Simulation summary

According to LAK + Landauer transport, the B-decorated Σ13(431)/[-111] STGB in bcc-W (interstitial, 0.98 solute atoms per nm²) (remark: the same calculation in r2SCAN missed its lab check on pure metals' clean boundaries; the functionals differ widely on the added resistance; may not be converged) has a specific resistance added to the clean boundary's of -0.14 fΩ m², a specific resistance of 1.75 fΩ m², a mean electron reflection probability of 55.7 % and a Landauer conductance per area of 0.3179 ×10¹⁵ S/m².
According to PBEsol + Landauer transport, Co at the Σ9 (114)[1-10] symmetric tilt grain boundary in fcc Ir (substituting for Ir, 3.19 solute atoms per nm²) (remark: the same calculation in r2SCAN missed its lab check on pure metals' clean boundaries; a lower structure may exist; the functionals differ widely on the added resistance; what a magnetic solute adds depends strongly on the functional; may not be converged) has a specific resistance added to the clean boundary's of 0.019 fΩ m², a specific resistance of 0.562 fΩ m², a mean electron reflection probability of 53.7 % and a Landauer conductance per area of 0.9553 ×10¹⁵ S/m².